Computed values

LiNi2F6 (P4_2/mnm, tetragonal) by r2SCAN => highest magnetic moment on any atom 1.35 μB, net magnetization 0.00 T, magnitude of the spin polarisation P at the Fermi energy 0.0 %, E(lowest non-FM order) − E(FM) -4 meV per magnetic atom
YCuTeS (P2_1/c, monoclinic) by r2SCAN+D4 => average volume per atom 21.4 Å^3/atom
6H hexagonal perovskite BaFeO2F by r2SCAN+rVV10 => mass density 6.05 g/cm3, decomposition energy ΔEd (compound minus competing phases) 32 meV/atom, E_coh per atom 5.52 eV/atom
V6Co5Ge5 (I-4, tetragonal) by r2SCAN => highest magnetic moment on any atom 0.84 μB, net magnetization 0.05 T, magnitude of the spin polarisation P at the Fermi energy 97 %, E(lowest non-FM order) − E(FM) 5 meV per magnetic atom